First-principles data

Task: estimate the optB88-vdW//rev-vdW-DF2 result for the reaction Rh(acac)(cod)* → Rh(cod)* + acac* on Rh(111) precovered with 5.7 NH per nm² (1.57 nm² cell, acac: acetylacetonate, cod: 1,5-cyclooctadiene) (remark: the same calculation in rev-vdW-DF2 missed its lab check on clean surfaces' barriers; it binds differently on the clean surface; the clean surface's value is doubtful).
Answer: change in transition-state energy from the clean surface, with both energies relative to the gas 2.07 eV

Task: estimate the RPBE//rev-vdW-DF2 result for SiH3Cl(ads) → SiH3(ads) + Cl(ads) on MoSi2(112) (tetragonal, Si termination, O precoverage 12.1 nm⁻²) (A = 1.24 nm²) (remark: the layer has a lower arrangement that the search missed; the surface itself rearranges; may include a further rebuilding of the surface; it binds differently on the clean surface).
Answer: change in transition-state energy from the clean surface, with both energies relative to the gas 0.87 eV

Q: What does rev-vdW-DF2 give for the reaction Ru(chd)(CO)3* → Ru(chd)(CO)2* + CO* on Ru/Si-terminated CsCl-type RuSi(110) precovered with 12.9 Si per nm² (1.7 nm² cell, chd: 1,3-cyclohexadiene) (remark: this method missed its lab check on clean surfaces' barriers; the clean surface's value is doubtful; it binds differently on the clean surface)?
A: The change in transition-state energy from the clean surface, with both energies relative to the gas is 0.60 eV.

Task: estimate the optB88-vdW//rev-vdW-DF2 result for the reaction RuCp2* → Ru(Cp)* + (Cp)* on Ru(0001) precovered with 7.5 H per nm² (1.59 nm² cell) (remark: the same calculation in rev-vdW-DF2 missed its lab check on clean surfaces' barriers; DFT didn't follow the whole path; the clean surface's value is doubtful).
Answer: change in transition-state energy from the clean surface, with both energies relative to the gas 0.33 eV

Q: What does optB88-vdW//rev-vdW-DF2 give for the dissociation of adsorbed CH2 into adsorbed CH and H on C-precovered Ir(111) (3.9 C atoms per nm²) (A = 1.03 nm²) (remark: the same calculation in rev-vdW-DF2 missed its lab check on clean surfaces' barriers; the search may have missed a lower arrangement of the layer; the clean surface's value is doubtful)?
A: The change in transition-state energy from the clean surface, with both energies relative to the gas is 0.32 eV.

Task: estimate the optB88-vdW//rev-vdW-DF2 result for the reaction H2* → 2 H* on Al-terminated θ-CuAl2(001) precovered with 9.6 Cl per nm² (A = 1.46 nm²) (remark: the same calculation in rev-vdW-DF2 missed its lab check on clean surfaces' barriers; the layer has a lower arrangement that the search missed; the saddle has no imaginary mode on a rigid slab; the surface itself rearranges; may include a further rebuilding of the surface; DFT didn't follow the whole path; it binds differently on the clean surface).
Answer: change in transition-state energy from the clean surface, with both energies relative to the gas 0.43 eV

Task: estimate the rev-vdW-DF2 result for the reaction Ti(N(CH3)2)4* → Ti(CH3NCH2)(N(CH3)2)3* + H* on Si-terminated C54-TiSi2(111) precovered with 8.8 Si per nm² (1.82 nm² cell) (remark: this method missed its lab check on clean surfaces' barriers; the barrier may be far too high, as the path may not begin at the reactant's lowest pose; the search may have missed a lower arrangement of the layer; the clean surface was searched harder than the layer; it binds differently on the clean surface).
Answer: change in transition-state energy from the clean surface, with both energies relative to the gas 0.18 eV

Q: What does RPBE//rev-vdW-DF2 give for the reaction Al(CH3)3* → Al(CH3)2* + CH3* on Al/Ni-terminated NiAl(110) precovered with 7.5 Cl per nm² (A = 0.94 nm²) (remark: it binds differently on the clean surface)?
A: The change in transition-state energy from the clean surface, with both energies relative to the gas is 1.38 eV.

Task: estimate the rev-vdW-DF2 result for the reaction MoH2Cp2* → MoH2(Cp)* + (Cp)* on Mo(110) precovered with 1.1 (Cp) per nm² (A = 1.75 nm²) (remark: this method missed its lab check on clean surfaces' barriers; the barrier may be far too high, as the path may not begin at the reactant's lowest pose; the clean surface was searched harder than the layer; the clean surface's value is doubtful).
Answer: change in transition-state energy from the clean surface, with both energies relative to the gas 0.48 eV

Task: estimate the r2SCAN+rVV10//rev-vdW-DF2 result for SiH3N(CH3)2* dissociation to SiH2N(CH3)2* + H* over Si-precovered, Si-terminated CoSi2(111) (16.1 adatoms/nm²) (A = 1.12 nm²) (remark: the same calculation in rev-vdW-DF2 missed its lab check on clean surfaces' barriers; the clean surface was searched harder than the layer; the clean surface's value is doubtful; it binds differently on the clean surface).
Answer: change in transition-state energy from the clean surface, with both energies relative to the gas 0.26 eV

Task: estimate the optB88-vdW//rev-vdW-DF2 result for H loss from adsorbed SiH3N(CH3)2 to give SiH2N(CH3)2* and H* on the Ni/Si termination of NiSi(111) after preadsorption of 1.7 CH2CHCH2/nm² (A = 1.16 nm²) (remark: the same calculation in rev-vdW-DF2 missed its lab check on clean surfaces' barriers; it binds differently on the clean surface; the clean surface's value is doubtful).
Answer: change in transition-state energy from the clean surface, with both energies relative to the gas 0.31 eV

Q: What does optB88-vdW//rev-vdW-DF2 give for the reaction Co(CO)3(NO)* → Co(CO)3* + NO* on Co/Si-terminated CoSi(100) precovered with 6.8 Cl per nm² (1.17 nm² cell) (remark: the same calculation in rev-vdW-DF2 missed its lab check on clean surfaces' barriers; the surface itself rearranges; the layer rearranges into a higher form than its reference, and a lower one may exist; the clean surface's value is doubtful)?
A: The change in transition-state energy from the clean surface, with both energies relative to the gas is 1.95 eV.